First-principles data

At the DFT-r2SCAN level, Cu8Ge (space group I4/mmm, tetragonal) shows a formation energy of 0.0 eV/atom.
According to r2SCAN+SOC, the (110) face of La4CuZn (space group P4/mmm, tetragonal) (film thickness 5.2 Å) has a vacuum work function of 2.9 eV.
According to DFT-r2SCAN, the (110) face of Ti3Ru (space group Fm-3m, cubic) (film thickness 4.4 Å) has a vacuum work function of 4.1 eV.
According to MS1, Mo replacing vanadium (next to 12 V and 2 Zn) in V8Zn (space group I4/mmm, tetragonal) (substitution level 1/24) (remark: doubtful: it includes the strain energy of another functional's geometry) has a substitution energy E_sub of 0.0 eV.
At the DFT-HSE06 level, Pd substituting for Au (site 2 of 3) in Y2Au4ZnGa3 (space group C222) (1 in 12) shows a substitution energy E_sub of -0.7 eV.
According to rVV10, InGaSTe (space group R3m) has a c13 of 13.72 GPa, a c33 of 40.29 GPa, a c44 of 8.27 GPa and a Poisson's ratio (Voigt–Reuss–Hill average) of 0.284.
According to DFT-r2SCAN, a neutral O vacancy defect in Sc4CNO2 (space group I4/mmm, tetragonal) (simulation box of 40 atoms) has an average outward displacement of the defect's nearest neighbors of 0.051 Å and a max. displacement of host atoms of 0.059 Å.
According to DFT-HSE06, Cd replacing Al in Ni3CuAl4 (space group Im-3m, cubic) (substitution level 1/16) (remark: doubtful) has a substitution energy E_sub of 1.6 eV.
According to DFT-PBEsol, Ti4Fe4CoIr3In4 (space group P-43m, cubic) has a V/N of 14 Å^3/atom.
At the DFT-PBEsol level, Mn replacing Si in chalcopyrite CdSiAs2 (10% Mn substitution) shows a total magnetic moment per cell of 3 μ_B and a max. atomic spin moment ms of 2.999 μ_B.
At the optB88-vdW level, a neutral C vacancy (next to 6 V) in NbVC (space group P3m1) (36-atom cell) shows a density of states within about 0.4 eV of the Fermi energy of 0.733 states/eV per atom.
According to r2SCAN+SOC, a neutral Ta vacancy (next to 4 Ta and 4 Ti) in TiTa3 (space group P4/mmm) (32-atom cell, Ti-rich) (remark: doubtful: it includes the strain energy of another functional's geometry) has an energy of formation of 2.6 eV.